tetragonal AgCuZnSnTe4(123) slab (space group I-4) by r²SCAN+rVV10 (remark: may be polar) => E_surf 0.5 J/m2